Relaxed structures from a DFT study of interstitial O near the interface of amorphous La2O3 on amorphous SiO2

They can include metastable forms and reference structures, such as a clean host or a free molecule. Learned potentials proposed many of the starting structures, and made any amorphous part.

A periodic cell (La36O125Si35, charge +2), relaxed in r2SCAN:
196
Lattice="11 0 0 0 11 0 0 0 26.0342" pbc="T T T"
Si 1.322 3.896 0.009
La 4.846 10.475 0.029
O 4.66 5.755 0.16
O 5.722 8.129 0.287
O 0.884 8.177 0.335
La 1.269 0.89 0.405
O 7.369 10.811 0.57
O 9.921 0.42 0.832
La 8.678 2.954 0.774
O 2.687 3.371 0.794
O 0.079 3.298 0.862
La 10.265 6.414 0.851
O 2.961 10.524 1.087
La 2.748 7.005 1.34
O 5.972 3.185 1.483
O 8.679 4.924 2.206
La 7.196 8.999 2.402
O 0.856 6.098 2.538
O 9.459 8.298 2.519
O 5.334 10.559 2.469
La 6.274 5.285 2.592
O 8.479 2.005 2.891
O 1.212 1.034 2.956
O 3.944 5.653 2.963
La 10.012 0.054 3.264
La 2.494 3.812 3.266
O 2.664 8.287 3.345
La 6.2 1.589 3.385
La 3.007 10.606 3.437
O 6.304 7.395 3.86
La 0.141 7.596 4.125
O 3.909 2.273 4.184
La 9.283 3.949 4.319
O 6.774 3.976 4.432
O 8.006 10.019 4.562
O 0.37 9.844 4.801
O 0.775 3.832 4.927
La 3.97 7.118 4.906
O 9.985 1.651 5.078
O 9.25 6.138 5.617
La 1.149 1.611 5.736
O 3.555 4.961 5.734
O 6.271 1.24 5.785
La 7.574 8.041 5.813
O 1.689 7.337 6.027
O 2.893 10.79 5.956
La 5.258 3.437 6.151
La 8.475 0.757 6.441
O 5.378 8.083 6.746
La 1.471 5.145 6.839
La 1.298 9.418 7.022
La 4.762 10.664 7.355
O 8.678 2.963 7.551
O 1.437 2.796 7.734
O 10.545 10.985 7.687
La 8.68 5.647 7.988
O 6.209 4.884 8.118
O 8.556 8.009 8.055
O 4.89 1.98 8.194
O 7.208 10.859 8.347
O 2.982 9.637 8.587
O 10.898 5.383 8.652
O 2.945 5.431 8.858
La 4.908 6.723 8.909
La 7.014 2.67 9.204
La 10.524 2.865 9.256
La 3.151 2.956 9.377
La 9.439 9.786 9.395
O 5.574 9.611 9.555
O 6.68 10.561 9.667
O 8.578 4.364 10.103
O 9.05 1.28 10.193
La 1.253 6.127 10.472
O 0.31 8.708 10.609
O 1.164 3.738 10.738
O 2.541 1.222 10.867
La 2.681 9.847 10.868
O 6.254 6.683 11.021
O 3.373 7.405 11.059
O 4.197 3.816 11.483
O 6.595 2.438 11.559
O 8.642 9.763 11.646
La 6.503 8.836 11.791
La 8.077 5.294 12.094
La 8.58 1.147 12.372
Si 5.422 3.193 12.37
O 4.866 10.51 12.369
La 2.024 2.623 12.588
O 10.685 6.255 12.61
La 4.295 6.141 12.763
La 10.36 8.746 12.873
O 0.08 1.496 13.096
O 6.025 4.482 13.142
O 2 5.13 13.133
O 1.608 9.747 13.132
O 4.658 2.078 13.323
O 8.901 3.391 13.286
O 8.217 7.532 13.401
Si 4.811 0.469 13.649
Si 0.62 5.655 13.8
O 5.727 7.716 13.878
O 9.623 10.707 14.152
O 3.448 0.216 14.489
O 6.204 0.32 14.521
Si 10.703 0.833 14.545
Si 7.163 7.723 14.635
Si 2.149 10.241 14.563
O 10.846 4.515 14.668
Si 9.526 3.538 14.765
O 0.993 6.909 14.834
O 1.005 0.171 15.287
O 10.013 2.097 15.359
O 3.553 6.351 15.382
O 2.592 8.915 15.398
O 7.414 9.155 15.362
O 8.352 4.166 15.706
Si 2.272 7.376 15.729
O 7.4 6.612 15.778
Si 6.749 10.53 15.86
O 5.669 4.739 16.161
Si 7.255 5.138 16.403
Si 4.253 5.396 16.574
O 7.83 0.408 16.68
O 5.473 10.249 16.815
O 3.117 4.29 16.907
O 2.096 7.292 17.334
O 0.954 2.915 17.711
O 4.489 6.386 17.832
Si 8.291 1.147 18.041
O 7.586 5.155 17.995
O 9.899 1.329 18.128
Si 2.374 3.548 18.147
O 7.567 2.589 18.17
Si 3.35 7.419 18.381
O 3.924 8.908 18.439
Si 5.192 9.888 18.366
O 3.388 2.384 18.611
Si 10.757 2.557 18.752
O 9.752 3.824 18.937
Si 8.131 3.927 18.902
O 6.527 9.174 18.991
O 4.832 0.237 19.185
O 1.979 4.576 19.345
O 7.854 0.351 19.37
Si 3.762 1.299 19.745
O 2.897 6.964 19.838
Si 7.578 9.905 19.995
O 2.438 0.51 20.242
O 0.401 2.177 20.199
O 9.015 9.189 20.25
O 7.583 4.035 20.418
Si 2.529 5.546 20.512
Si 1.103 0.981 21.045
O 4.405 2.149 20.977
O 3.865 4.817 21.058
O 0.027 10.792 21.129
O 0.33 8.201 21.201
Si 10.246 9.397 21.308
O 6.76 10.082 21.379
O 1.508 5.931 21.723
Si 4.387 3.516 21.834
Si 7.428 3.798 21.997
Si 1.335 7.476 22.247
O 2.863 8.085 22.277
O 5.854 3.826 22.411
O 1.621 1.493 22.498
O 8.006 2.351 22.486
O 8.12 5 22.813
O 9.563 9.394 22.768
Si 6.304 10.033 22.894
O 3.46 3.322 23.158
O 4.758 9.643 23.19
Si 3.846 8.333 23.511
O 6.401 0.493 23.59
Si 2.426 2.167 23.724
O 7.179 8.947 23.713
O 0.812 7.756 23.754
Si 7.555 1.625 23.872
O 4.838 7.123 23.911
Si 8.766 8.669 23.942
O 9.041 7.095 24.061
Si 8.315 5.65 24.273
O 8.805 0.85 24.577
O 1.326 2.959 24.647
O 3.346 1.324 24.763
O 0.92 10.329 24.752
O 6.966 2.672 24.924
O 3.005 8.662 24.88
O 6.893 5.972 25.026
Si 1.292 8.81 24.95
O 9.194 4.83 25.305
Si 5.55 6.827 25.363
O 9.156 9.294 25.384
La 4.821 3.474 25.59
O 1.337 5.474 25.863
Si 8.808 10.817 25.872

A periodic cell (La36O125Si35), relaxed in r2SCAN:
196
Lattice="11 0 0 0 11 0 0 0 26.0342" pbc="T T T"
La 4.878 10.482 0.023
Si 1.349 3.898 0.073
O 5.699 8.127 0.228
O 0.918 8.222 0.311
La 1.323 0.856 0.466
O 7.385 10.872 0.519
O 9.948 0.452 0.799
La 8.709 3 0.768
O 2.729 3.353 0.814
O 0.112 3.295 0.931
La 10.316 6.475 0.899
O 2.999 10.411 1.079
La 2.79 7.099 1.374
O 6.055 3.304 1.526
O 8.783 5.012 2.157
La 7.253 9.042 2.387
O 5.368 10.62 2.389
O 0.895 6.152 2.574
O 9.531 8.351 2.587
La 6.462 5.374 2.749
O 1.294 0.871 2.903
O 8.584 2.074 2.853
O 4.098 5.795 2.901
La 10.054 0.048 3.279
La 2.755 3.899 3.286
La 6.337 1.586 3.411
O 2.674 8.34 3.407
La 3.172 10.636 3.452
O 6.386 7.534 3.919
O 3.931 2.154 4.113
La 9.681 3.982 4.168
La 0.232 7.637 4.244
O 7.892 10.346 4.238
O 6.924 4.117 4.522
O 1.026 3.76 4.803
O 10.207 1.725 4.98
La 4.022 7.188 4.959
O 0.258 9.87 5.026
La 1.366 1.566 5.648
O 3.588 4.971 5.593
O 10.003 5.82 5.628
O 6.327 1.498 5.725
La 7.501 8.471 5.939
O 1.799 7.423 6.138
O 2.973 10.732 6.081
La 5.35 3.545 6.213
La 8.518 1.059 6.347
O 5.353 8.143 6.733
La 1.432 5.156 6.758
La 1.327 9.477 7.186
O 7.409 10.31 7.314
O 1.535 2.773 7.641
O 8.736 3.076 7.613
La 4.969 10.578 7.61
La 8.819 5.611 7.84
O 8.865 7.927 7.784
O 10.509 0.207 7.884
O 6.216 4.973 8.079
O 5.013 2.044 8.255
O 10.938 5.244 8.616
O 3.172 9.45 8.708
O 2.937 5.398 8.847
La 4.847 6.794 8.993
La 10.601 2.615 9.108
La 8.857 9.874 9.142
La 3.169 2.941 9.343
La 7.015 2.922 9.305
O 6.301 8.925 9.454
O 6.132 10.343 9.861
O 8.821 1.366 10.098
O 8.481 4.58 10.141
La 1.194 6.055 10.446
O 1.115 3.644 10.689
O 0.415 8.535 10.668
O 2.451 1.168 10.78
La 2.559 9.745 10.92
O 3.329 7.355 11.086
O 6.107 6.575 11.189
O 4.139 3.755 11.51
O 8.558 9.773 11.528
O 6.508 2.377 11.61
La 6.383 8.869 11.809
La 8.001 5.337 12.155
La 8.498 1.113 12.295
Si 5.341 3.131 12.427
La 1.94 2.564 12.51
O 4.639 10.415 12.469
O 10.591 6.222 12.648
La 10.289 8.726 12.72
La 4.264 6.098 12.774
O 0.009 1.417 13.078
O 1.912 5.072 13.126
O 5.941 4.396 13.228
O 1.52 9.715 13.181
O 8.831 3.343 13.276
O 4.545 2.01 13.357
O 8.136 7.614 13.395
Si 4.664 0.408 13.714
Si 0.546 5.606 13.807
O 5.649 7.674 13.987
O 9.495 10.664 14.108
O 6.093 0.248 14.537
Si 10.593 0.762 14.517
O 3.327 0.196 14.611
Si 2.037 10.199 14.617
Si 9.462 3.476 14.745
O 10.773 4.463 14.681
Si 7.113 7.725 14.658
O 0.934 6.828 14.877
O 0.858 0.093 15.324
O 9.943 2.038 15.345
O 3.494 6.313 15.412
O 2.496 8.872 15.446
O 7.346 9.119 15.471
O 8.299 4.085 15.723
O 7.451 6.565 15.738
Si 2.203 7.323 15.751
Si 6.688 10.52 15.88
O 5.651 4.743 16.184
Si 7.247 5.117 16.39
O 7.779 0.446 16.644
Si 4.232 5.39 16.589
O 5.438 10.288 16.886
O 3.122 4.268 16.96
O 2.054 7.247 17.368
O 0.951 2.888 17.736
O 4.476 6.393 17.838
Si 8.26 1.157 18.009
O 7.586 5.162 17.986
O 9.869 1.331 18.123
O 7.543 2.597 18.191
Si 2.366 3.524 18.182
Si 3.321 7.404 18.389
Si 5.156 9.875 18.416
O 3.882 8.899 18.46
O 3.377 2.361 18.659
Si 10.736 2.544 18.759
O 9.743 3.822 18.934
Si 8.122 3.94 18.9
O 6.485 9.142 19.039
O 4.801 0.204 19.272
O 7.818 0.329 19.314
O 1.954 4.548 19.38
Si 3.741 1.286 19.805
O 2.888 6.938 19.848
Si 7.57 9.903 19.985
O 0.363 2.168 20.215
O 9.017 9.201 20.225
O 2.409 0.511 20.294
O 7.583 4.073 20.417
Si 2.511 5.531 20.534
O 4.39 2.142 21.027
Si 1.077 1 21.092
O 3.842 4.803 21.083
O 0.311 8.207 21.186
O 0.007 10.803 21.171
Si 10.229 9.403 21.31
O 6.807 10.132 21.385
O 1.488 5.939 21.734
Si 4.378 3.516 21.877
Si 7.429 3.826 21.997
Si 1.324 7.494 22.236
O 2.844 8.116 22.227
O 5.855 3.847 22.405
O 1.602 1.543 22.526
O 8.011 2.377 22.464
O 8.123 5.019 22.817
O 9.524 9.389 22.753
Si 6.289 10.102 22.881
O 4.734 9.71 23.088
O 3.464 3.332 23.203
Si 3.855 8.383 23.44
O 6.373 0.567 23.563
O 0.804 7.779 23.738
O 7.148 9.041 23.744
Si 2.424 2.181 23.776
O 4.894 7.204 23.795
Si 7.562 1.659 23.86
Si 8.727 8.707 23.952
O 8.959 7.133 24.052
Si 8.287 5.668 24.288
O 8.815 0.856 24.52
O 1.328 2.969 24.697
O 0.943 10.359 24.715
O 3.347 1.313 24.782
O 3.022 8.681 24.813
O 6.999 2.713 24.914
Si 1.316 8.843 24.923
O 6.833 5.933 25.006
O 9.207 4.887 25.307
Si 5.502 6.845 25.288
O 9.166 9.322 25.38
La 4.867 3.533 25.677
Si 8.831 10.86 25.848
O 1.357 5.475 25.923
O 4.505 5.809 26.014

A periodic cell (La36O125Si35, charge -1, net moment 1 μB), relaxed in r2SCAN:
196
Lattice="11 0 0 0 11 0 0 0 26.0342" pbc="T T T"
Si 1.297 3.931 0.094
La 4.856 10.467 0.107
O 5.669 8.122 0.26
O 0.89 8.232 0.324
La 1.278 0.896 0.48
O 7.346 10.865 0.568
O 9.91 0.464 0.827
La 8.646 3.031 0.818
O 0.043 3.293 0.891
O 2.66 3.406 0.879
La 10.252 6.511 0.95
O 2.959 10.471 1.107
La 2.743 7.043 1.399
O 6 3.304 1.581
O 8.702 5.021 2.198
La 7.226 9.057 2.519
O 5.334 10.592 2.463
O 0.796 6.13 2.627
O 9.523 8.396 2.593
La 6.38 5.373 2.847
O 1.199 0.958 2.883
O 8.512 2.056 2.868
O 4.043 5.78 2.919
La 10.019 0.091 3.293
La 2.683 3.879 3.397
O 2.617 8.314 3.351
La 6.25 1.596 3.479
La 3.044 10.629 3.506
O 6.371 7.535 4.005
O 3.864 2.121 4.152
La 9.554 4.029 4.264
La 0.198 7.658 4.269
O 7.938 10.271 4.415
O 6.899 4.017 4.545
O 10.075 1.744 5.019
O 0.96 3.76 4.963
La 4.023 7.362 5.006
O 0.464 9.98 4.974
O 9.617 6.028 5.518
O 3.71 5.031 5.61
O 6.239 1.419 5.782
La 1.129 1.506 5.799
O 3.41 9.994 5.87
O 1.775 7.339 6.065
La 7.584 8.412 6.093
La 5.385 3.576 6.321
La 8.413 1.033 6.447
La 1.693 5.087 6.889
O 5.48 8.019 6.895
La 1.545 9.455 7.172
O 8.745 3.126 7.566
O 7.487 10.263 7.594
La 5.019 10.535 7.612
O 10.639 0.378 7.684
O 1.559 2.728 7.668
La 8.873 5.646 7.846
O 9.012 7.952 7.932
O 6.405 4.978 8.034
O 5.194 2.029 8.323
O 0.021 5.142 8.575
O 2.398 7.638 8.6
O 2.864 10.84 8.597
O 3.144 4.945 8.863
La 4.815 6.727 8.975
La 10.608 2.73 9.104
La 9.426 9.92 9.159
La 7.067 3.021 9.337
La 3.171 2.471 9.395
O 5.065 9.14 9.712
O 8.88 1.371 10.042
O 8.647 4.587 10.176
La 1.415 5.866 10.359
O 0.296 9.049 10.508
O 1.206 3.503 10.717
La 2.781 9.796 10.739
O 6.191 6.56 11.104
O 3.273 7.195 11.112
O 2.692 1.082 11.217
O 8.515 9.823 11.386
O 4.177 3.738 11.546
O 6.544 2.359 11.607
La 6.373 8.853 11.572
La 8.529 1.119 12.243
La 8.104 5.392 12.152
Si 5.405 3.148 12.434
O 4.923 10.525 12.4
O 10.725 6.306 12.576
La 10.378 8.819 12.596
La 2.021 2.589 12.662
La 4.338 6.083 12.768
O 0.002 1.42 12.983
O 1.994 5.089 13.141
O 1.668 9.632 13.077
O 6.045 4.428 13.191
O 8.853 3.351 13.251
O 8.258 7.653 13.345
O 4.665 2.07 13.452
Si 4.811 0.451 13.686
Si 0.617 5.657 13.764
O 5.741 7.739 13.856
O 9.549 10.657 14.071
Si 10.648 0.771 14.433
O 3.45 0.141 14.516
Si 2.142 10.176 14.5
O 6.199 0.308 14.578
O 10.802 4.503 14.598
Si 7.191 7.771 14.561
Si 9.514 3.488 14.701
O 0.995 6.831 14.884
O 0.967 0.12 15.167
O 10.034 2.053 15.293
O 3.573 6.346 15.409
O 2.549 8.891 15.426
O 7.398 9.118 15.46
O 7.472 6.563 15.63
O 8.368 4.094 15.709
Si 2.264 7.345 15.735
Si 6.766 10.526 15.885
O 5.702 4.751 16.178
Si 7.303 5.138 16.339
Si 4.289 5.408 16.584
O 7.865 0.421 16.68
O 3.166 4.291 16.946
O 5.505 10.304 16.886
O 2.115 7.269 17.355
O 0.993 2.908 17.729
O 4.526 6.398 17.848
O 7.644 5.198 17.944
Si 8.307 1.181 18.026
O 9.916 1.355 18.146
O 7.596 2.63 18.165
Si 2.4 3.564 18.173
Si 3.372 7.421 18.383
Si 5.196 9.907 18.41
O 3.935 8.915 18.451
O 3.406 2.407 18.674
Si 10.78 2.58 18.76
O 9.791 3.863 18.911
Si 8.169 3.979 18.873
O 6.521 9.192 19.06
O 4.811 0.236 19.256
O 1.966 4.605 19.348
O 7.84 0.397 19.351
Si 3.76 1.316 19.808
O 2.928 6.973 19.846
Si 7.583 9.967 20.017
O 0.399 2.219 20.223
O 2.423 0.545 20.295
O 9.027 9.262 20.252
O 7.645 4.096 20.4
Si 2.516 5.57 20.523
O 4.408 2.16 21.036
Si 1.1 1.043 21.105
O 3.824 4.813 21.081
O 0.307 8.256 21.203
O 0.021 10.855 21.193
Si 10.235 9.458 21.341
O 6.802 10.194 21.404
O 1.482 5.982 21.71
Si 4.393 3.541 21.878
Si 7.454 3.858 21.984
Si 1.318 7.528 22.246
O 2.834 8.152 22.235
O 5.875 3.903 22.351
O 1.628 1.585 22.537
O 8.005 2.407 22.488
O 8.143 5.045 22.815
O 9.521 9.444 22.777
Si 6.267 10.153 22.898
O 4.714 9.748 23.082
O 3.501 3.354 23.215
Si 3.838 8.426 23.456
O 6.339 0.617 23.575
O 0.799 7.795 23.748
O 7.132 9.089 23.749
Si 2.438 2.226 23.797
O 4.875 7.246 23.805
Si 7.528 1.704 23.888
O 8.938 7.171 24.029
Si 8.709 8.747 23.963
Si 8.272 5.705 24.29
O 8.761 0.884 24.565
O 1.343 3.035 24.694
O 0.915 10.375 24.724
O 3.338 1.359 24.819
O 3.003 8.719 24.826
O 6.954 2.764 24.928
Si 1.294 8.862 24.945
O 6.812 5.972 24.983
O 9.173 4.935 25.332
Si 5.476 6.859 25.296
O 9.137 9.347 25.396
La 4.808 3.525 25.752
Si 8.785 10.875 25.887
O 1.286 5.507 25.952
O 4.474 5.809 25.993

A periodic cell (La36O125Si35, charge +1, net moment 1 μB), relaxed in r2SCAN:
196
Lattice="11 0 0 0 11 0 0 0 26.0342" pbc="T T T"
La 4.919 10.473 0.082
O 4.71 5.783 0.23
O 5.795 8.148 0.273
La 1.353 0.895 0.362
O 0.934 8.187 0.353
O 7.436 10.872 0.612
O 2.745 3.382 0.68
O 9.995 0.47 0.8
La 8.737 3.01 0.773
O 0.16 3.369 0.887
La 10.291 6.448 0.871
O 2.985 10.462 1.046
La 2.782 7.022 1.37
O 5.996 3.18 1.506
O 8.7 4.959 2.177
La 7.318 8.978 2.432
O 5.336 10.605 2.446
O 0.897 6.063 2.533
O 9.528 8.19 2.493
La 6.287 5.291 2.683
O 1.388 1.151 2.848
O 8.592 2.076 2.883
La 2.3 3.86 3.093
O 3.939 5.594 3.139
La 10.152 0.168 3.264
O 2.675 8.28 3.311
La 6.431 1.514 3.38
La 3.021 10.553 3.418
O 6.343 7.469 3.9
La 0.188 7.581 4.183
La 9.411 4.064 4.323
O 8.044 10.294 4.269
O 6.834 3.96 4.434
O 3.494 2.637 4.653
O 0.497 9.877 4.715
O 0.863 4.062 4.939
O 10.258 1.771 4.984
La 4.07 7.255 4.968
O 9.418 6.172 5.546
O 6.244 1.331 5.693
La 1.443 1.765 5.677
O 3.098 10.737 5.868
La 7.587 8.381 6.007
La 5.232 3.49 6.124
O 1.722 7.424 6.089
La 8.568 0.973 6.351
O 3.974 5.495 6.457
O 5.412 8.189 6.749
La 1.633 5.223 6.932
La 1.409 9.571 7.01
O 7.506 10.285 7.425
La 4.995 10.705 7.376
O 8.771 3.071 7.501
O 10.568 0.031 7.683
O 1.544 2.819 7.737
La 8.799 5.6 7.872
O 6.354 4.875 8.137
O 8.606 7.844 8.089
O 4.983 2.072 8.183
O 10.99 5.309 8.621
O 3.022 9.894 8.616
La 4.89 6.539 8.69
O 2.943 5.319 9.069
La 7.048 2.809 9.205
La 10.572 2.815 9.197
La 9.234 9.816 9.191
La 3.17 2.841 9.454
O 5.578 9.257 9.496
O 6.065 10.449 9.86
O 8.892 1.291 10.026
O 8.633 4.378 10.127
La 1.209 6.048 10.546
O 0.244 8.723 10.578
O 1.099 3.65 10.772
La 2.529 9.788 10.875
O 2.493 1.192 10.96
O 6.142 6.595 11.095
O 3.19 7.417 11.177
O 6.503 2.408 11.524
O 8.498 9.773 11.505
O 4.109 3.767 11.567
La 6.39 8.794 11.817
La 8.009 5.296 12.083
La 8.506 1.125 12.248
Si 5.365 3.143 12.409
O 4.709 10.414 12.413
La 1.949 2.591 12.643
O 10.598 6.252 12.643
La 4.244 6.106 12.729
La 10.253 8.75 12.731
O 10.976 1.435 13.045
O 1.903 5.103 13.148
O 1.478 9.709 13.138
O 5.988 4.419 13.175
O 8.81 3.343 13.259
O 4.624 2.009 13.356
O 8.134 7.567 13.369
Si 4.695 0.396 13.672
Si 0.53 5.634 13.824
O 5.661 7.672 13.942
O 9.471 10.683 14.073
O 3.308 0.208 14.502
O 6.087 0.208 14.54
Si 10.573 0.777 14.489
Si 7.118 7.696 14.642
Si 2.022 10.206 14.56
Si 9.436 3.482 14.733
O 10.744 4.476 14.663
O 0.912 6.849 14.893
O 0.853 0.112 15.272
O 9.933 2.046 15.326
O 3.489 6.339 15.393
O 2.498 8.894 15.399
O 7.374 9.096 15.431
O 8.268 4.072 15.709
O 7.428 6.549 15.737
Si 2.201 7.352 15.738
Si 6.694 10.478 15.875
O 5.621 4.743 16.166
Si 7.218 5.098 16.386
Si 4.21 5.407 16.576
O 7.775 0.403 16.652
O 3.088 4.293 16.935
O 5.45 10.207 16.875
O 2.054 7.296 17.353
O 0.946 2.894 17.712
O 4.457 6.402 17.831
Si 8.267 1.121 18.011
O 7.555 5.122 17.982
O 9.875 1.317 18.083
O 7.534 2.553 18.196
Si 2.363 3.524 18.162
Si 3.31 7.419 18.391
Si 5.176 9.858 18.424
O 3.888 8.904 18.503
O 3.389 2.359 18.601
Si 10.732 2.531 18.729
O 9.73 3.801 18.916
Si 8.108 3.904 18.893
O 6.498 9.13 19.066
O 4.84 0.222 19.233
O 7.873 0.292 19.331
O 1.97 4.519 19.389
Si 3.763 1.294 19.755
O 2.847 6.941 19.838
Si 7.588 9.879 20.016
O 2.434 0.508 20.239
O 0.361 2.141 20.179
O 9.021 9.154 20.282
O 7.582 4.035 20.417
Si 2.524 5.523 20.526
Si 1.094 0.974 21.037
O 4.397 2.163 20.978
O 3.895 4.837 21.047
O 0.04 10.766 21.133
O 0.346 8.176 21.229
Si 10.261 9.373 21.331
O 6.809 10.133 21.409
Si 4.397 3.532 21.832
O 1.515 5.899 21.751
Si 7.439 3.798 21.997
Si 1.356 7.448 22.272
O 2.892 8.04 22.29
O 5.865 3.823 22.418
O 1.619 1.518 22.473
O 8.014 2.346 22.476
O 8.136 5 22.808
O 9.589 9.394 22.794
Si 6.317 10.055 22.912
O 3.453 3.36 23.144
O 4.778 9.624 23.163
Si 3.881 8.312 23.519
O 6.395 0.516 23.616
Si 2.429 2.194 23.699
O 7.198 8.983 23.739
O 0.835 7.736 23.775
Si 7.581 1.626 23.873
O 4.875 7.107 23.933
Si 8.781 8.689 23.971
O 9.03 7.111 24.071
Si 8.337 5.649 24.272
O 8.829 0.83 24.548
O 1.301 2.976 24.6
O 3.348 1.343 24.725
O 0.953 10.312 24.729
O 7.03 2.693 24.925
O 3.04 8.641 24.881
O 6.908 5.929 25.03
Si 1.335 8.801 24.959
O 9.252 4.841 25.28
Si 5.594 6.829 25.39
O 9.176 9.308 25.414
La 4.893 3.5 25.603
O 1.4 5.507 25.825
Si 8.858 10.849 25.884
Si 1.36 3.93 25.978

A periodic cell (La36O125Si35, net moment 2 μB), relaxed in r2SCAN:
196
Lattice="11 0 0 0 11 0 0 0 26.0342" pbc="T T T"
Si 1.361 3.863 0.114
La 4.91 10.423 0.056
O 5.727 8.068 0.258
O 0.962 8.167 0.349
La 1.312 0.819 0.483
O 7.387 10.823 0.56
O 9.953 0.394 0.834
La 8.705 2.956 0.774
O 2.736 3.342 0.872
La 10.329 6.427 0.917
O 0.119 3.251 0.959
O 3.037 10.452 1.113
La 2.812 6.96 1.407
O 6.139 3.248 1.552
O 8.797 4.974 2.179
La 7.25 8.947 2.443
O 5.404 10.495 2.437
O 0.884 6.042 2.621
O 9.552 8.351 2.639
O 8.641 2.002 2.84
La 6.517 5.26 2.849
O 1.245 0.762 2.916
O 4.145 5.702 2.925
La 10.043 10.989 3.334
La 2.785 3.742 3.374
O 2.722 8.271 3.402
La 6.378 1.475 3.458
La 3.165 10.626 3.462
O 4.043 1.986 3.927
O 6.462 7.452 4.034
La 9.794 3.869 4.147
La 0.244 7.565 4.261
O 7.86 10.303 4.334
O 7.029 3.919 4.571
O 1.085 3.523 4.915
La 4.077 7.159 4.944
O 10.098 1.632 5.061
O 0.252 9.775 5.198
O 3.684 4.884 5.581
O 10.098 5.743 5.592
O 6.164 1.327 5.825
La 1.143 1.319 6.023
La 7.514 8.584 6.05
O 1.888 7.312 6.079
O 2.995 10.496 6.132
La 5.457 3.564 6.292
La 8.4 1.14 6.479
La 1.541 5.027 6.756
O 5.338 8.245 6.809
La 1.303 9.187 7.286
O 8.667 3.188 7.619
O 7.436 10.342 7.622
La 5.02 10.68 7.634
O 1.464 2.801 7.74
La 8.893 5.703 7.743
O 9.117 8.05 7.72
O 10.518 0.48 7.787
O 6.359 5.109 7.963
O 5.171 2.131 8.338
O 2.668 10.978 8.372
O 10.982 5.238 8.564
O 3.051 5.125 8.861
La 4.737 6.858 8.94
O 2.421 7.915 9.019
La 10.54 2.79 9.174
La 9.305 10.005 9.185
La 3.146 2.707 9.377
La 7.019 3.179 9.376
O 5.01 9.303 9.701
O 8.788 1.463 10.09
O 8.614 4.739 10.155
La 1.313 5.963 10.342
O 0.165 9.146 10.499
O 1.152 3.614 10.722
La 2.673 9.856 10.727
O 2.591 1.172 11.054
O 6.09 6.636 11.079
O 3.214 7.346 11.115
O 8.407 9.884 11.405
O 4.126 3.814 11.544
O 6.488 2.447 11.622
La 6.275 8.93 11.599
La 8.058 5.469 12.162
La 8.437 1.179 12.281
Si 5.343 3.218 12.448
O 4.823 10.597 12.413
La 1.963 2.638 12.624
O 10.678 6.375 12.586
La 10.296 8.885 12.607
La 4.288 6.139 12.765
O 10.976 1.451 12.974
O 1.635 9.69 13.044
O 1.959 5.154 13.103
O 8.822 3.423 13.229
O 5.973 4.505 13.202
O 8.196 7.689 13.34
O 4.59 2.134 13.446
Si 4.74 0.516 13.708
Si 0.588 5.711 13.755
O 5.686 7.764 13.857
O 9.484 10.713 14.055
Si 10.602 0.808 14.425
O 3.372 0.215 14.526
Si 2.093 10.207 14.489
O 6.133 0.368 14.586
O 10.797 4.528 14.569
Si 7.136 7.806 14.568
Si 9.489 3.541 14.684
O 0.972 6.862 14.891
O 0.893 0.112 15.162
O 9.989 2.097 15.269
O 3.549 6.358 15.402
O 2.535 8.911 15.38
O 7.347 9.173 15.425
O 7.428 6.614 15.647
O 8.354 4.159 15.687
Si 2.251 7.372 15.733
Si 6.718 10.571 15.886
O 5.689 4.771 16.175
Si 7.282 5.178 16.35
Si 4.271 5.419 16.58
O 7.835 0.447 16.672
O 3.155 4.296 16.939
O 5.47 10.326 16.892
O 2.11 7.313 17.351
O 0.997 2.903 17.733
O 4.51 6.411 17.839
O 7.638 5.209 17.95
Si 8.302 1.19 18.023
O 9.912 1.363 18.123
O 7.591 2.638 18.16
Si 2.411 3.549 18.17
Si 3.364 7.433 18.39
Si 5.202 9.911 18.422
O 3.941 8.919 18.477
O 3.426 2.39 18.648
Si 10.777 2.578 18.759
O 9.789 3.863 18.908
Si 8.166 3.982 18.872
O 6.543 9.194 19.034
O 4.833 0.234 19.283
O 7.859 0.392 19.349
O 1.996 4.573 19.364
Si 3.768 1.316 19.804
O 2.916 6.96 19.843
Si 7.61 9.953 20.001
O 0.388 2.205 20.224
O 9.055 9.249 20.242
O 2.426 0.546 20.279
O 7.639 4.079 20.4
Si 2.533 5.553 20.53
O 4.397 2.167 21.035
Si 1.107 1.034 21.1
O 3.849 4.825 21.11
O 0.342 8.24 21.214
O 0.036 10.839 21.2
Si 10.261 9.436 21.336
O 6.829 10.151 21.395
O 1.49 5.951 21.715
Si 4.402 3.537 21.893
Si 7.468 3.814 21.981
O 2.867 8.101 22.249
Si 1.342 7.494 22.253
O 5.893 3.865 22.374
O 1.645 1.565 22.535
O 8.022 2.353 22.463
O 8.178 4.986 22.817
O 9.551 9.401 22.777
Si 6.308 10.091 22.89
O 4.755 9.691 23.099
O 3.512 3.337 23.236
Si 3.881 8.364 23.46
O 6.39 0.547 23.587
O 7.169 9.018 23.738
Si 2.466 2.183 23.798
O 4.921 7.185 23.809
O 0.834 7.746 23.765
Si 7.575 1.647 23.869
O 8.989 7.113 24.036
Si 8.748 8.688 23.956
Si 8.322 5.646 24.286
O 8.814 0.844 24.566
O 1.362 2.953 24.728
O 3.38 1.306 24.801
O 3.055 8.658 24.84
O 0.962 10.31 24.753
O 7.007 2.712 24.908
O 6.866 5.91 24.996
Si 1.347 8.797 24.962
O 9.235 4.872 25.32
Si 5.529 6.801 25.295
O 9.167 9.29 25.395
La 4.883 3.473 25.739
Si 8.83 10.822 25.881
O 1.353 5.439 25.951
O 4.526 5.754 25.998
